We ran HISS on the •SiO_3 dangling-bond defect in the near-interface region of a nitrided SiO2/Si(001) stack (5.8 Å into the amorphous SiO2 from interface 1, total charge 0, reaction: Si• + H2 → Si-H + H) (remark: one path at one site in one model; the same calculation in HSE06 missed its lab check) and found that its energy barrier from the initial state to the transition state is 0.41 eV, its activation energy for the reverse reaction, Ea,r is 0.29 eV and its ΔE = E_final − E_initial is 0.13 eV.

We ran r2SCAN on an undercoordinated Si atom (two bonds to O, one to Si, one dangling) near the boundary between SiO2 and the (110) surface of Si0.75Ge0.25 strained to a Si substrate (1.4 Å into the amorphous SiO2 from interface 1, total charge 0, reaction: Si-H + H2O → Si-OH + H2) (remark: one path at one site in one model; not checked against measurements) and found that its energy barrier from the initial state to the transition state is 1.65 eV.

We ran HISS on V_O defect in the interface region of a-SiO2 on a-InGaZnO4 (1.3 Å into the amorphous SiO2 from interface 2, total charge +1, reaction: among the atoms of Si-H-Si, a step that breaks In-O, Zn-O, Zn-O, O-Si and Si-H and forms In-O, Zn-O, Si-Si and O-H) (remark: one path at one site in one model; a more direct path may be much lower; an end point may not be fully relaxed; more than one step, with one saddle converged; not checked against measurements) and found that its energy barrier from the initial state to the transition state is 3.60 eV.

When a regular near-interface C-C bond in SiO2/polar-face 4H-SiC (model 4) (1.1 Å into the 4H-SiC from interface 1, the Si face, (0001), of 4H-SiC against SiO2, total charge 0, reaction: C-C + H2 → C-H + H-C) is calculated with HSE06 (remark: one path at one site in one model; not checked against measurements), the energy barrier from the initial state to the transition state is 3.63 eV, the activation energy for the reverse reaction, Ea,r is 3.58 eV and the ΔE = E_final − E_initial is 0.05 eV.

We ran HSE06 on a Ge2O≡Si• center near the interface of HfO2/SiO2 with Si0.75Ge0.25(001) coherently strained to Si (0.4 Å into the Si0.75Ge0.25 from interface 4, the lower (001) face of Si0.75Ge0.25 against SiO2, total charge 0, reaction: among the atoms of Si• + H2S, a step that breaks Hf-S and forms Si-S and Hf-H) (remark: one path at one site in one model; a more direct path may be much lower; not checked against measurements) and found that its energy barrier from the initial state to the transition state is 0.64 eV and its activation energy for the reverse reaction, Ea,r is 0.18 eV.